First-principles data

- PdHfSi (P-62m), (10-10) surface, slab thickness = 7.6 Å: PET-OMat-S (machine-learned potential) specific surface energy 1.78 J m⁻²
- Zr6GeSb2 (P-62m): PET-OMAD-S (machine-learned potential) G<sub>VRH</sub> 49.32 GPa, aggregate Young's modulus Y (VRH) 128.6 GPa, elastic tensor component C<sub>11</sub> 176.8 GPa, elastic tensor component C<sub>12</sub> 78.66 GPa, elastic tensor component C<sub>13</sub> 86.29 GPa, elastic tensor component C<sub>33</sub> 134.9 GPa
- rock-salt ScSe (Fm-3m), (110) surface, slab thickness = 15.3 Å: HISS E<sub>vac</sub> − E<sub>F</sub> 3.05 eV
- La2Cu2O5 (Pbam), Au substituting for Cu, 1 in 8: PBEsol substitution energy E<sub>sub</sub> 2.03 eV